Task: estimate the LDA result for LaSSeY (R3m, #160).
Answer: density of states within about 0.2 eV of the Fermi level 0.445 states/eV per atom and mean Fermi velocity 5.240 10⁵ m/s

Q: What does PBEsol give for the La-Au-Ga compound LaAuGa₂ (R3̄m, #166)?
A: The volume is 21.4 Å³/atom.